Simulation summary

crystal & space group & case & functional & remark & defect formation energy [eV] \\
\hline
VTa4NbC6 & P-3m1 & neutral V-on-Ta antisite (site 1 of 2), 48-atom cell, from the pure elements & DFT (r2SCAN) & - & 0.39 \\
Ba$_2$ZnO$_2$Cl$_2$ & No. 12 & neutral missing O atom ($\mathrm{V_{O}}$), 28-atom supercell, referenced to the pure elements & hybrid DFT (HSE06) & - & 4.31 \\
MgLa$_2$Sn$_9$ intermetallic & No. 123 & neutral Mg-on-Sn antisite ($\mathrm{Mg_{Sn}}$) (site 2 of 4), 24-atom supercell, referenced to the pure elements & r2SCAN+SOC & doubtful: it includes the strain energy of another functional's geometry & 0.05 \\
zirconium palladium antimonide (Zr$_3$Pd$_4$Sb$_4$) & No. 121 & neutral Sb self-interstitial ($\mathrm{Sb_{i}}$), 33-atom supercell, referenced to the pure elements & DFT (LDA) & doubtful: it includes the strain energy of another functional's geometry & 1.41 \\